DFT results

[DFT-r2SCAN] monoclinic zirconia (space group P21/c, #14), Pb replacing Zr, charge state 0: Bader charge of O (mean over 2 atoms 2.1 Å from the defect's centre) = -1.23 e, Bader charge of O (mean over 3 atoms 2.2 Å from the defect's centre) = -1.27 e, Bader charge of O (one atom 2.3 Å from the defect's centre) = -1.31 e, Bader charge of O (one atom 2.4 Å from the defect's centre) = -1.32 e, Bader charge of Zr (one atom 3.4 Å from the defect's centre) = 2.66 e, Bader charge of Zr (mean over 5 atoms 3.5 Å from the defect's centre) = 2.66 e